PdSeS in P21/c, (010) surface, 11.4 Å film by SCAN (remark: doubtful: it includes the strain energy of another functional's geometry) -> specific surface energy 0.7 J m⁻²
GaAl2P3 in Cc, (010) surface, 5.8 Å film by optB88-vdW (remark: doubtful: it includes the strain energy of another functional's geometry) -> specific surface energy 1.1 J m⁻²
LiFe6Ge4 in R-3m, (0001) surface, 19.1 Å film by MACE-MPA-0 (machine-learned potential) -> specific surface energy 1.4 J m⁻²
HfSi in P63/mmc, (10-10) surface, 12.8 Å film by PW91 -> specific surface energy 1.4 J m⁻²
Nb2VN3 in Pmn21, (100) surface, 5.8 Å film by DFT-PBE -> specific surface energy 2.8 J m⁻²
caesium lead bromide in Pnma, (010) surface, 4.5 Å film by DFT (LDA) -> specific surface energy 0.2 J m⁻²
scheelite lanthanum orthoniobate, (001) surface, 5.7 Å film by WC -> specific surface energy 0.7 J m⁻²
LiFeSSe in P3m1, (11-20) surface, 7.0 Å film by DFT (LDA) (remark: doubtful) -> specific surface energy 0.2 J m⁻²
In2Ga2AlAs5 in R3m, (11-20) surface, 4.1 Å film by AM05 (remark: doubtful: it includes the strain energy of another functional's geometry) -> specific surface energy 0.5 J m⁻²
AlTaO4 in Pbcn, (010) surface, 11.3 Å film by DFT-PBEsol -> specific surface energy 1.3 J m⁻²
AgCuAl2 in P-6m2, (11-20) surface, 8.5 Å film by r2SCAN+SOC (remark: doubtful: it includes the strain energy of another functional's geometry) -> specific surface energy 1.0 J m⁻²
MnFeCo in I4mm, (100) surface, 4.2 Å film by PET-OMat-S (machine-learned potential) -> specific surface energy 2.5 J m⁻²